Q: What does r²SCAN give for Sb_Zn-doped MgZnO2 (Pmc21) at 12.5% site fraction, 2.6×10²¹ Sb/cm³ (ordered alloy, periodic array of neutral dopants, at the undoped r2SCAN lattice, site symmetry m, no spin-orbit coupling) (remark: not checked against measurements; the host is distorted throughout the cell; another form is close in energy, and other methods may prefer it)?
A: The magnetic moment per dopant atom is 1 Bohr magnetons, the local magnetic moment of Sb is 0.37 Bohr magnetons and the contribution of Sb's neighbours to the magnetic moment is 0.23 Bohr magnetons.

Task: estimate the r²SCAN result for N-substituted SiGe (F-43m, 0.926% N occupancy on the Ge site, 2.2×10²⁰ cm⁻³) (ordered alloy, periodic array of neutral dopants, at the undoped r2SCAN lattice, site symmetry 3m, no spin-orbit coupling) (remark: not checked against measurements).
Answer: magnetic moment per dopant atom 1 Bohr magnetons, local magnetic moment of N 0.05 Bohr magnetons and contribution of N's neighbours to the magnetic moment 0.24 Bohr magnetons

Q: What does r²SCAN give for 3C-SiC (F-43m) with In on 0.926% of the Si sites (4.5×10²⁰ cm⁻³) (periodic array of neutral dopants, at the undoped r2SCAN lattice, site symmetry -43m) (remark: not checked against measurements)?
A: The magnetic moment per dopant atom is 0.40 Bohr magnetons.

Q: What does LAK on r2SCAN geometries give for Ce-doped ZnO (P63mc, 2.08% of Zn sites substituted, 8.8×10²⁰ cm⁻³) (periodic array of neutral dopants, at the undoped r2SCAN lattice, site symmetry m, no spin-orbit coupling) (remark: not checked against measurements; another form is close in energy, and other methods may prefer it; the relaxation didn't fully converge)?
A: The magnetic moment per dopant atom is 1 Bohr magnetons, the local magnetic moment of Ce is 0.97 Bohr magnetons and the contribution of Ce's neighbours to the magnetic moment is -0.04 Bohr magnetons.